compound; case; functional; on-site force constant along the stiffest axis (all other atoms fixed) [eV/Å²]; on-site force constant along the intermediate principal axis (all other atoms fixed) [eV/Å²]; self-force constant along the softest principal axis with the rest of the lattice frozen [eV/Å²]
rhombohedral lanthanum aluminum oxide; N_{O}-N_{O} complex, charge +2, C1 symmetry, atom: the other of the defect's two N, with 1 N, 1 Al and 2 La as neighbours; r²SCAN; 50.5; 15.9; 12.4